An O atom (bonded to H and C, and to Ir of the surface; donating an H bond to O) of intact adsorbed EtOH on Ir(111), with a quarter layer of O in fcc hollows (2×2) (coverage 0.98 per nm²) was studied in r2SCAN ΔSCF on r2SCAN+rVV10 geometries (remark: not checked against measurements), where its core-level O 1s binding-energy shift (relative to O bonded to H and C in gaseous EtOH, after adding the adsorbate-free surface's work function) equals -0.38 eV, its initial-state part of the O 1s shift (relative to O bonded to H and C in gaseous EtOH, after adding the adsorbate-free surface's work function) equals 2.86 eV and its final-state (screening) part of the O 1s shift (relative to O bonded to H and C in gaseous EtOH, after adding the adsorbate-free surface's work function) equals -3.24 eV.
the gas-phase reaction HfH(OMe)3 → Hf(OMe)3 + H was studied in ωB97M-V//PBE0-D3(BJ) (remark: not checked against measurements), where its enthalpy of bond dissociation at 298 K equals 339.3 kJ mol⁻¹, its reaction Gibbs free energy at 298 K and 1 bar equals 295 kJ mol⁻¹, its reaction Gibbs free energy at 500 K and 1 bar equals 264 kJ mol⁻¹ and its reaction Gibbs free energy at 700 K and 1 bar equals 233 kJ mol⁻¹.
Within transition-state theory on ωB97M-V//r2SCAN+rVV10, the reaction aniline → NHPh* + H* (by N-H scission) on amorphous HfO2 bearing 6.7 fluorine atoms per square nanometer (1.19 nm² cell, gas at 10 Pa) (remark: r2SCAN+rVV10 missed its lab check on sticking probabilities; one patch of a glass that a learned potential made; the slab has a lower form; with estimated vibrations) is found to have a common logarithm of the rate coefficient for the reverse process (per second) at 250 °C of 11.1.
the Br⁻ + Ir(CO)⁺ ion-pair channel of gas-phase IrBr(CO) under electron impact was studied in PBE0-D3(BJ)//ωB97X-D3(BJ) (remark: not checked against measurements), where its 0 K thermochemical threshold energy equals 8.29 eV.
Within DD-r2SCAN, a W-for-Hf substitution (W_Hf) in ordered Hf0.5Zr0.5O2 (space group Pc, #7) (net spin 2 μB at charge -2 and 1 μB at charge -3) (remark: one charge is never the lowest (negative U)) is found to have a generalized coordinate change ΔQ, charge states -2/-3 of 7.68 amu^½ Å and a peak atomic displacement for the -2/-3 charge-state pair of 0.43 angstrom.
Within transition-state theory on optB88-vdW//r2SCAN+rVV10, the reaction [C2H5O]* + MoOCl4 → Cl* + [C2H5O]MoOCl3 at a full inhibitor layer of ethanol (bound by EtOH + OH* → C2H5O* + H2O; 5.4 per nm²), less one molecule per cell, on amorphous Al2O3 with 7.2 OH per nm² (1.11 nm² cell, gas at 10 Pa) (remark: not checked against measurements; an unconfirmed saddle; in the adsorbed product the ligand only bridges to the surface; one patch of a glass that a learned potential made; the slab has a lower form; with estimated vibrations) is found to have a common logarithm of the rate coefficient for the reverse process (per second) at 400 °C of 11.0.
interstitial H in amorphous Ga-Zn oxide (Ga:Zn = 2:1) (168-atom sample no. 2) was studied in DFT-r2SCAN (remark: a learned potential made the glass; not checked against measurements), where its ⟨E⟩ over all O sites minus E of the most stable configuration found, charge state +1 equals 1.03 eV and its spread (standard deviation) of the site energies over all O sites, charge state +1 equals 0.47 eV.
a free-standing (100) film of 12 cation layers cut from rock salt (Fm-3m) GaN (bare) was studied in r2SCAN+rVV10 (remark: not checked against measurements), where its surface stress component parallel to the 2.98 Å lattice vector (positive = tensile) equals 4.07 N/m, its transverse surface stress (90° to the 2.98 Å cell axis, tensile > 0) equals 4.06 N/m and its shear surface stress along the 2.98 Å cell edge (absolute value) equals 0.00 N/m.
A Zn atom (bonded to 4 O; 3.44 Å from the defect) at an O vacancy (charge 0; the missing O was bonded to 2 In and 1 Zn; nearest metals In at 1.7 Å, Zn at 1.7 Å, In at 1.8 Å, Zn at 3.4 Å and Zn at 3.5 Å) in non-crystalline In-Zn oxide of metal composition In:Zn = 1:1 was studied in HSE06 on r2SCAN geometries (remark: such values missed their lab check; a learned potential made the glass), where its C_Q (e²qQ/h) of ⁶⁷Zn equals 21.2 MHz.
the gas-phase reaction [AlCl2(OH)]2 → 2 AlCl2(OH) was studied in ωB97M-V//PBE0-D3(BJ) (remark: not checked against measurements), where its dissociation enthalpy (T = 298 K) equals 262.4 kJ mol⁻¹, its reaction Gibbs free energy at 298 K and 1 bar equals 202 kJ mol⁻¹, its reaction Gibbs free energy at 500 K and 1 bar equals 159 kJ mol⁻¹ and its reaction Gibbs free energy at 700 K and 1 bar equals 116 kJ mol⁻¹.
Within rev-vdW-DF2//r2SCAN+rVV10, the reaction O-H* + InMe2(dmp) → O-InMe(dmp)* + CH4 (first ligand exchange; dmp = 3-dimethylaminopropyl) on hydroxylated β-Ga2O3 substrate, (010) face, OH site density 5.8 nm^-2 (terminal) and 5.8 nm^-2 (bridging) (1.37 nm² cell) (remark: not checked against measurements; other bonds change too) is found to have a net reaction energy including product desorption, from separated reactants to separated products of -1.59 eV, a reaction energy ΔE, separated reactants → adsorbed products (before desorption) of -1.76 eV and a desorption energy E_des (gaseous product) of 0.17 eV.
a Ge dangling bond (backed by three Ge) with added F near the interface of SiO2 on Ge(001) (0.7 Å into the Ge from interface 1) was studied in HISS (remark: one site in one model; the site was built around H, so may be tight; a lower structure may be missing; not checked against measurements), where its passivation energy relative to F2 molecules (negative if exothermic) with the Fermi level at Ge midgap equals -3.75 eV and its HF passivation energy E_pass with 1/2 H2 evolved (E_F = E_v + E_g/2 of Ge, exothermic if negative) equals -0.71 eV.
a 3-layer stack of MoSi2N4 in AbBcBbA BcCaCcB AbBcBbA stacking (sites lettered from the bottom, anions in capitals) was studied in HSE06 on r2SCAN+rVV10 geometries (remark: not checked against measurements), where its calculated energy gap equals 2.23 eV.
Interstitial H (0.4 Å outside the electrode's outer plane that the polarization points towards; nearest its centre are H at 0.0 Å, W at 1.9 Å and W at 1.9 Å) in a stack of orthorhombic Hf0.5Zr0.5O2 sandwiched between W(001) electrodes with 6.0 additional O atoms/nm² was studied in PBEsol on r2SCAN geometries (remark: atoms' shifts narrowly missed their lab check; one small model of the interface; the stack has a lower, rebuilt form), where its initial-state contribution to the defect-induced W 4f binding-energy shift of an atom 2.9 Å from the defect's center equals -0.05 eV, its initial-state contribution to the defect-induced W 4f binding-energy shift of an atom 3.0 Å from the defect's center equals 0.00 eV, its initial-state contribution to the defect-induced W 4f binding-energy shift of an atom 3.1 Å from the defect's center equals 0.03 eV, its initial-state contribution to the defect-induced W 4f binding-energy shift of an atom 3.8 Å from the defect's center equals -0.05 eV, its initial-state contribution to the defect-induced W 4f binding-energy shift of an atom 3.9 Å from the defect's center equals -0.02 eV and its defect-induced initial-state W 4f binding-energy shift averaged over 2 atoms 4.0 Å from the defect center equals -0.01 eV.
gas-phase fragmentation of the CFCl2Br⁻ anion to Br⁻ and neutral CFCl2 was studied in ωB97M-V//ωB97X-D3(BJ) (remark: not checked against measurements), where its dissociation energy at 0 K equals 0.46 eV.
the reaction SiH2Cl2* → SiH2Cl* + Cl* on Co/Si-terminated CoSi(100) precovered with 8.5 Cl per nm² (1.17 nm² cell) was studied in optB88-vdW//rev-vdW-DF2 (remark: the same calculation in rev-vdW-DF2 missed its lab check on clean surfaces' barriers; the layer rearranges into a higher form than its reference, and a lower one may exist), where its transition-state energy relative to the gas-phase reactant equals 2.89 eV.
The (2 2 -1) surface of WSi2 (C11b structure, unreconstructed, vicinal to (110), second lowest-energy edge termination in PBEsol at midway chemical potentials, whose least coordinated atom is Si with 5 neighbours, stoichiometric) was studied in RPBE on rescaled PBEsol geometries (remark: not checked against measurements), where its workfunction equals 4.29 eV.
Within DFT-PBEsol, the band of the O-H stretch of OH bonded to Hf and Si (one mode per cell) at the reacting site before the step Hf-O-H* + SiH3(NiPr2) → Hf-O-SiH3* + HNiPr2 (earlier: HfCl4 binds at O-H and loses Cl as HCl, then H2O replaces the grafted group's Cl with OH, releasing HCl (three times)) on α-cristobalite SiO2(101) slab bearing 4.9 single silanols (≡Si-OH) per square nanometer of surface (1.6 nm² cell) (remark: not checked against measurements) is found to have a per-cell infrared absorption intensity for light polarized normal to the surface of 23 km/mol.
Within DFT-r2SCAN, N replacing O in the TiN(001) / a-Al2O3 / TiN(001) stack (8.1 Å from the electrode's outer plane at interface 1, in the amorphous Al2O3, at a site bonded to 3 Al, 8.6×10¹³ per cm²) (remark: one site in one model; includes a wider rearrangement of the stack; not checked against measurements) is found to have a defect formation energy at the electrode Fermi level, referenced to N2 and O2 molecules of 2.43 eV.
A Zn atom (bonded to 4 O; 3.55 Å from the defect) at interstitial H (charge +1; as a hydroxyl; nearest metals In at 2.6 Å, In at 2.7 Å, Zn at 2.8 Å, Zn at 3.0 Å and In at 3.1 Å) in a-InGaZnO4 at a low density of 5.53 g/cm³ was studied in DFT-r2SCAN (remark: not checked against measurements; a learned potential made the glass; without the cell's charged background, about 0.2 eV higher per unit of positive charge; with the core hole its sign may differ), where its initial-state Zn 1s core-level shift (CLS) from the mean Zn binding energy in the defect-free film equals 0.06 eV and its defect-induced initial-state shift in the Zn 1s binding energy of the same atom equals -0.08 eV.
Within transition-state theory on rev-vdW-DF2//r2SCAN+rVV10, the reaction [C2H5S]* + HfCl4 → Cl* + [C2H5S]HfCl3 at a full inhibitor layer of ethanethiol (bound by EtSH → C2H5S* + ½ H2; 6.3 per nm²), less one molecule per cell, on clean Ru(0001) surface (1.57 nm² cell, gas at 10 Pa) (remark: not checked against measurements; no saddle was found; the products lie above the transition state; with estimated vibrations) is found to have a log10 of the reaction probability at 250 °C of -10.4.
Within r2SCAN+rVV10, tetragonal (P42/nmc) ZrO2 with In on 12.5% of the cation sites and Nb on 12.5% of the cation sites (stress-free, one quasi-random Zr24In4Nb4O64 cell) is found to have an effective coordination number of oxygen of 3.0 and a mean bond distance of O to its bonded neighbours of 2.117 angstrom.
Within r2SCAN+rVV10, a freestanding HfO2 membrane with (101) faces and 6 cation layers, derived from the tetragonal P42/nmc polymorph (indexed on a 3.6 × 3.6 × 5.2 Å cell, bare, doped with 2 Sc for Hf and 1 O vacancy per 45 Å² cell, dopants in the outermost cation layer) (remark: not checked against measurements; includes the doped film's leaving its phase) is found to have a solution energy (taking up bixbyite Sc2O3 and giving off monoclinic HfO2) of -0.620 eV per Sc and a change in vacuum-level discontinuity on dopant incorporation (surface near the dopants minus remote surface) of 1.97 eV.
bare CoSi2(111), ending in a Si-Co-Si trilayer (1.10 nm² cell) was studied in rev-vdW-DF2//r2SCAN+rVV10, where its work function equals 5.30 eV.
Within PBE0-D3(BJ)//ωB97X-D3(BJ), the gas-phase dissociation MoMeF2 → MoF2 + CH3 (remark: not checked against measurements) is found to have a BDE at 0 K of 2.61 eV.
Sc substituting for Al at the 180° domain wall on (21-30) in wurtzite AlN (an IDB* with a kink every 2½ cells, whose step moves those kinks, at +2% biaxial strain across the polar axis, charge 0, one defect per 82 Å² of wall) was studied in LDA on r2SCAN+rVV10 geometries (remark: not checked against measurements), where its E_a for the wall step through the defect, easier direction equals 0.608 eV, its barrier to the wall stepping through the defect in the less favorable direction equals 0.615 eV, its ΔE_barrier for the DW to pass the defect, overall, easier direction equals 0.917 eV, its highest overall energy barrier for domain-wall motion past the defect in the harder direction equals 0.966 eV and its ΔE‡ for motion of the undefected domain wall, same area of wall equals 0.779 eV.
the reaction NH3* + I* → NH2* + HI* on Si-terminated NiSi2(111) was studied in optB88-vdW//rev-vdW-DF2 (remark: the same calculation in rev-vdW-DF2 missed its lab check; a lower minimum lies just before the saddle), where its E_a relative to separately adsorbed reactants equals 1.08 eV.
Si (space group Fd-3m, #227) (in tension along [100], other stresses relaxed) was studied in DFT-r2SCAN, where its transverse strain along [010] at 30% tensile strain equals -5.5 % and its transverse strain along [010] at 32.5% tensile strain equals -7.4 %.
H on N's site in wurtzite AlN (space group P63mc) (neutral, H relaxed off the site, like an interstitial beside a vacancy, 1e20 defects/cm³) was studied in PBEsol (partly with r2SCAN force constants) + T-matrix and Boltzmann transport (remark: the same calculation in r2SCAN missed its lab check), where its lattice thermal conductivity perpendicular to the c axis at room temperature equals 126 W m⁻¹ K⁻¹ and its c-axis lattice thermal conductivity κ_L at room temperature equals 125 W m⁻¹ K⁻¹.
the second transition state in the aqueous cleavage of the Si-N bond of Si(OSiH3)2(OH)-NHSiH3 (a cluster model of silicon oxynitride) by water (helped by H3PO4) (3 further explicit waters, etchant at 1 mol/L, associative path; at this point: H transfer) was studied in B3LYP-D4/C-PCM, where its silicon–nitrogen separation along the bond to the leaving group equals 1.976 angstrom and its imaginary frequency magnitude equals 597 cm-1.
Within ωB97X-D3(BJ), gaseous As(NMe2)2 (name: bis(dimethylamido)arsenic) is found to have a q_Hirshfeld(As) of 0.17 e, a Hirshfeld group charge per coordinated dimethylamide of -0.08 e, a Hirshfeld spin density on As of 0.71 and a ρ_spin(Hirshfeld) per NMe₂ ligand of 0.14.
Within r2SCAN on r2SCAN+rVV10 geometries, one CH4 molecule in hydrogenated amorphous silicon nitride (SiN:H) with 20% H (modelled as Si44N62H26) (at one cell's lowest site, centred 2.72 Å from the nearest atom of the undisturbed glass, closest contact H to H 2.21 Å) (remark: not checked against measurements; the glass is a bond-switching model) is found to have a gas insertion energy E_ins (w.r.t. the free gas, negative for binding) of -0.17 eV.